First-principles data

DFT-HSE06 predicts that the point defect Zn$_\text{Ga}$ (site 1 of 2) in InGa$_{2}$Al$_{3}$Sb$_{6}$ [Pm] (1 of 8 replaced) (remark: doubtful: it includes the strain energy of another functional's geometry) has a substitution energy of 0.74 eV.